[PBEsol] tungsten in Im-3m, He interstitial at the 1/2⟨111⟩ edge dislocation, Burgers vector 1/2⟨111⟩, line along ⟨112⟩, glide plane (110), one defect per 7.7 Å of line: distance from He to its nearest atom (in the bulk) = 1.88 Å, Löwdin charge of He (in the bulk) = 0.25 e
[optB88-vdW//rev-vdW-DF2] CH2OH/Mo(321) (remark: the same calculation in rev-vdW-DF2 missed its lab check): formation energy (against CH4(g), H2O(g) and H2(g)) = 0.29 eV
[HSE06 (partly with r²SCAN force constants) + T-matrix and Boltzmann transport] β-silicon nitride, O_{N}, 2c (on the threefold axis) N site, charge -1, no free-carrier scattering, 1e20 defects/cm³, averaged over directions (remark: the same calculation in r2SCAN missed its lab check on dopants that give free carriers; the defect's scattering is probably a little low; this method makes the pure crystal's conductivity far too high): lattice thermal conductivity at 300 K (with only the defect's force-constant change) = 113 W/(m K)
[r²SCAN on r²SCAN+rVV10 geometries] freestanding (11-20)-oriented α-Al2O3 (corundum structure, R-3c) film 6 cation layers thick, indexed on a 4.8 × 4.8 × 13.0 Å cell, with 1 × (O replaced by 2 F) on each face per 36 Å² cell (remark: not checked against measurements): surface energy (mean of both faces, relative to the crystal and free HF and H2O at 0 K) = 0.81 J/m2, energy relative to the bulk α (corundum, R-3c) phase and free HF and H2O at 0 K = 149.3 meV per cation, energy change from the bare film (per O replaced by 2 F, taking up HF and giving off H2O, negative if favorable) = -3.289 eV, magnitude of the difference between its faces' vacuum levels = 0.00 eV
[HISS] α-quartz SiO2 in P3221, F on O's site, net spin 1 μB at charge 0 and 0 μB at charge -1, in a metastable form at charge -1 (remark: one charge is never the lowest (negative U)): mass-weighted displacement ΔQ between the charge states (0/-1) = 2.82 amu^½ Å, largest displacement of an atom between the charge states (0/-1) = 0.27 Å
[HSE06 on r²SCAN+rVV10 geometries] Y,Sc-codoped polar orthorhombic (Pca2_1) ZrO2 with Y on 3.12% and Sc on 3.12% of the cation sites and compensating vacancies on 1.56% of the O sites, stress-free, one quasi-random Zr30YScO63 cell, uniform polarization reversal through the tetragonal structure: calculated band gap (at the transition state) = 5.25 eV
[ωB97X-D3(BJ)] gaseous ScFCl2⁺, doublet, cation of: dichlorofluoroscandium: Sc-F distance = 1.764 Å, Sc-Cl distance (center to ligand) = 2.342 Å, Cl-Sc-Cl angle = 69 degrees, Cl-Sc-F angle = 120 degrees
[r²SCAN] S at the Σ3 (111)[1-10] symmetric tilt grain boundary in fcc Cu, one solute atom per 0.66 nm² (remark: not checked against measurements): free-surface segregation energy from a substitutional site in bulk Cu (negative if bound) (solute at its most stable site on either fracture surface) = -2.22 eV